Simulation summary

At the rev-vdW-DF2 level, IrH(PF3)4(g) + 1/4 CH3CH2OH(g) = Ir(s) + 4 PF3(g) + 1/2 CH4(g) + 1/4 H2O(g) (remark: this method missed its lab check, putting depositions too far uphill) shows an electronic energy of reaction of 1.58 eV, a Gibbs free energy change at 200 °C for gaseous reactants and products each at 1 bar of -1.27 eV, a Gibbs free energy change at 300 °C for gaseous reactants and products each at 1 bar of -1.81 eV and a Gibbs free energy change at 400 °C for gaseous reactants and products each at 1 bar of -2.35 eV.
According to RPBE on rescaled r2SCAN geometries, a pair of substitutional molybdenum (replacing copper) and interstitial boron atoms in cubic copper in Fm-3m (supercell size: 108 sites) (remark: not checked against measurements; the lone B has another site of nearly the same energy; only an order of magnitude, with no vibrational entropy) has a log₁₀ K_pair at 100 °C (dilute-limit equilibrium ratio of pair concentration to the product of isolated-solute concentrations, all per host atom) of 10.7 and a log₁₀ K_pair at 400 °C (dilute-limit equilibrium ratio of pair concentration to the product of isolated-solute concentrations, all per host atom) of 6.3.
At the HSE06 (partly with r2SCAN force constants) + T-matrix and Boltzmann transport level, Mo on B's site in cubic BAs in F-43m (charge +1, 2 unpaired electrons, no free-carrier scattering) (remark: the same calculation in r2SCAN missed its lab check on dopants that give free carriers; leaves out scattering by the defect's spin or reorientation; rough, as it's largely extrapolated to long waves; from a small supercell, whose images affect the defect strongly) shows a phononic thermal conductivity at 300 K with 1 × 10²¹ defects per cubic centimetre of 34.9 W/m·K.
At the PBE0-D3(BJ)//ωB97X-D3(BJ) level, the gas-phase ion-pair formation e⁻ + CF3COF → CF3⁺ + FCO⁻ (much stretched) + e⁻ (parent molecule: trifluoroacetyl fluoride) (remark: not checked against measurements) shows a thermochemical threshold at 0 K of 10.71 eV.
According to r2SCAN on r2SCAN+rVV10 geometries, an F atom (in FN; bonded to N) of reacted NF3 (split into FN (on O) and 2 × F (on Hf)) on hydroxylated monoclinic HfO2 (-111) facet with 2.3 terminal OH and 2.3 μ-OH groups per nm² (adsorbate coverage of 0.76 per nm²) (remark: other products may be lower; less sure, as electrons probably drifted into a level that the hole pulls down) has an atoms-in-molecules (AIM) charge on F with the core vacancy present and its charge counted of 0.16 e and an increase in the adsorbate's Bader electron population with the core hole (an overestimate of the charge transfer) of 0.52.
At the rev-vdW-DF2 level, the reaction SiClN(CH3)2* → N(CH3)2* + SiCl* on Co/Si-terminated CoSi(100) (remark: this method missed its lab check) shows an energy barrier for the surface reaction from the adsorbed initial state of 0.92 eV.
At the r2SCAN meta-GGA level, W on Ga's site in beta-Ga2O3 in C2/m (in its lowest form at each charge) (remark: the supercell may bias an open shell's anisotropy; not checked against measurements) shows a slope of defect formation energy vs. (001) biaxial tensile strain, charge state +2, Fermi level at VBM of -71 meV/% and a formation energy change per unit tensile strain under [100] uniaxial stress, q = +2, EF at the valence band maximum of 23 meV/%.
At the r2SCAN+rVV10 with HSE06 band edges + a hydrogenic model with r2SCAN's band mass level, As on Te's site in rhombohedral Sb2Te3 in R-3m (on the 6c site with 3 Sb neighbours at a mean 3.00 Å) (remark: an unsure finite-size correction; spin-orbit coupling matters here, and is left out; this method missed its lab check) shows a trap level Et − Ev (0/-1) of 0.00 eV and a trap depth Ec − Et (0/-1) of 0.43 eV.
According to DD-RSH-CAM, the Ar_i defect in polar orthorhombic zirconium oxide (remark: the carriers may be the host's own; a lower state may be missing; the guest may have taken a host atom's site; this method missed its lab check) has a trap level Et − Ev (+2/0) of 2.43 eV and a trap depth Ec − Et (+2/0) of 4.03 eV.
According to r2SCAN meta-GGA, Ge-alloyed polar Pca2₁ Hf0.5Zr0.5O2 with Ge on 6.25% of cation sites (epitaxially strained to the (111) plane of the polar phase at +1% biaxial strain, in its own lowest-energy orientation, single Hf15Zr15Ge2O64 SQS) (remark: not checked against measurements) has a minimum pseudocubic lattice parameter of 5.040 Å, a middle pseudocubic lattice parameter of 5.074 Å and a long-axis lattice parameter of the pseudocubic cell of 5.333 Å.
According to PBE0-D3(BJ)//ωB97X-D3(BJ), the gas-phase dissociative ionization e⁻ + SiCl(NH2) → SiCl⁺ + NH2 + 2 e⁻ (remark: not checked against measurements) has a thermochemical threshold at 0 K of 11.82 eV.
At the harmonic transition-state theory on rev-vdW-DF2 level, the reaction Ru(C2H5)Cp(CO)2* + O* → Ru(cyclo[CCHCHCHCH])(C2H5)(CO)2* + OH* on Ru(0001) precovered with 7.5 O per nm² (1.59 nm² cell) (remark: this method missed its lab check on clean surfaces' barriers; an adsorbed state may be short-lived; a lower minimum lies just before the saddle; may be too fast, as any rise to the separated fragments isn't counted) shows a base-10 logarithm of the per-site forward rate constant in s⁻¹ at 200 °C and unit coverages of 9.8, a base-10 logarithm of the per-site forward rate constant in s⁻¹ at 300 °C and unit coverages of 10.3 and a base-10 logarithm of the per-site forward rate constant in s⁻¹ at 400 °C and unit coverages of 10.8.